Q: What does DFT (PBEsol) give for a neutral vacant N site (next to 3 Mo and 1 W) in trigonal TaW$_{2}$MoN$_{4}$ (No. 156) (32-atom cell, chemical potentials of the pure elements)?
A: The formation energy E$_{f}$ is 1.41 eV.

Task: estimate the DFT (PBEsol) result for trigonal CdSnSb$_{2}$ (No. 156).
Answer: mean density of states in a window of roughly ±0.4 eV centred on E$_{F}$ 0.276 states/eV per atom

Q: What does DFT (PBEsol) give for a neutral Pt vacancy (site 3 of 3) in IrPtSi2 (Cm) (32-atom cell, from the pure elements)?
A: The formation energy E$_{f}$ is 2.40 eV.

Q: What does DFT (PBEsol) give for monoclinic Ga$_{2}$AlAs$_{3}$ (No. 8) ((001) biaxial strain, ε$_{∥}$ = -1%)?
A: The lattice constant a is 6.992 Å, the cell parameter along the b axis is 11.91 Å and the c is 3.973 Å.

Q: What does DFT (r2SCAN) give for Pb substituting for Al (site 1 of 3) in D023 ZrAl$_{3}$ (No. 139) (substituted fraction x = 1/30)?
A: The mean density of states in a window of roughly ±0.4 eV centred on E$_{F}$ is 0.258 states/eV per atom.

Task: estimate the DFT (PBE) result for the (001) surface of beta-Ga2O3 (C2/m) (11.4 Å film).
Answer: surface energy γ 1.00 J/m2

Q: What does DFT (PBE) give for the (010) surface plane of orthorhombic RuIrGe$_{2}$ (No. 31) (11.8-Å-thick slab)?
A: The vacuum work function is 4.77 eV.

Q: What does DFT (PBE) give for the (110) surface plane of orthorhombic PtCuAl$_{4}$ (No. 67) (6.6-Å-thick slab) (remark: doubtful: it includes the strain energy of another functional's geometry)?
A: The surface energy γ is 1.25 J/m2.

Task: estimate the SevenNet-l3i5 (machine-learned potential) result for monoclinic Zn$_{3}$AlGaO$_{6}$ (No. 6).
Answer: modulus of rigidity (Hill average) 48.42 GPa, E$_{VRH}$ 132.0 GPa, highest Gamma-point phonon wavenumber of the calculated cell 716.0 1/cm and ΔH$_{mix}$ relative to Zn$_{3}$Ga$_{2}$O$_{6}$ (R3m) and Zn$_{3}$Al$_{2}$O$_{6}$ (R3m) 1.329 meV/atom

Q: What does DFT (PBEsol) give for tetragonal Li$_{2}$MgBi (No. 123)?
A: The mean density of states in a window of roughly ±0.4 eV centred on E$_{F}$ is 0.241 states/eV per atom, the modulus of rigidity (Hill average) is 28.61 GPa, the E$_{VRH}$ is 66.88 GPa, the c$_{11}$ is 82.86 GPa, the c$_{12}$ is 18.63 GPa and the c$_{13}$ is 11.77 GPa.

Q: What does DFT (r2SCAN) give for the (11-20) surface plane of hexagonal TaW$_{2}$C$_{3}$ (No. 187) (5.9-Å-thick slab) (remark: doubtful: it includes the strain energy of another functional's geometry)?
A: The surface energy γ is 3.57 J/m2.

Q: What does DFT (PBE) give for the (010) surface plane of orthorhombic ordered NiGe$_{0.5}$Si$_{0.5}$ (No. 26) (16.9-Å-thick slab)?
A: The vacuum work function is 4.07 eV.

Q: What does DFT (PBEsol) give for the (11-20) surface plane of trigonal TaNbC (No. 156) (7.8-Å-thick slab)?
A: The vacuum work function is 3.57 eV.

Q: What does WC give for the (111) surface plane of Al (11.7-Å-thick slab)?
A: The mean density of states in a window of roughly ±0.2 eV centred on E$_{F}$ is 0.471 states/eV per atom.

Q: What does DFT (PBEsol) give for the (001) surface of NbV2Si6 (C222) (19.2 Å film)?
A: The mean density of states in a window of roughly ±0.2 eV centred on E$_{F}$ is 0.598 states/eV per atom.

Task: estimate the DFT (PBE) result for the (001) surface plane of monoclinic Cu$_{3}$Al$_{2}$ (No. 12) (4.2-Å-thick slab).
Answer: vacuum work function 4.31 eV

Q: What does DFT (r2SCAN) give for the (001) surface plane of rock-salt LuBi (15.3-Å-thick slab)?
A: The vacuum work function is 3.97 eV.

Q: What does DFT (PBEsol) give for a 2D form of ordered GeS0.25Te0.25Se0.5?
A: The calculated electronic band gap is 0.80 eV.

Task: estimate the rev-vdW-DF2 result for orthorhombic ordered W$_{0.5}$Mo$_{0.5}$Te$_{2}$ (No. 51).
Answer: V/N 25.4 Å³/atom

Task: estimate the PET-OMAD-S (machine-learned potential) result for the (001) surface plane of B20 NiSi (No. 198) (4.5-Å-thick slab).
Answer: surface energy γ 1.11 J/m2

Q: What does DFT (r2SCAN) give for tetragonal Ru$_{4}$GeB (No. 99)?
A: The mean density of states in a window of roughly ±0.4 eV centred on E$_{F}$ is 0.779 states/eV per atom.

Q: What does PBE+D3(BJ) give for an atomically thin sheet of BiIr2NbS8 (Pmn21) (2 layers)?
A: The cleavage energy E$_{cl}$ is 0.46 J/m2.

Q: What does DFT (PBEsol) give for monoclinic Au$_{2}$PTe$_{3}$I$_{2}$ (No. 6)?
A: The mass per unit volume is 7.814 g/cm^3, the average nearest-neighbor distance is 2.753 Å, the lattice constant a is 4.507 Å, the cell parameter along the b axis is 4.010 Å, the c is 12.49 Å and the conventional unit-cell parameter β is 92.44 deg.

Task: estimate the revPBE+D3(BJ) result for a 2D sheet of In$_{3}$Al$_{2}$GaSe$_{6}$ (remark: doubtful: it includes the strain energy of another functional's geometry).
Answer: mixing energy relative to isostructural InGaSe$_{2}$ and InAlSe$_{2}$ sheets -3.267 meV/atom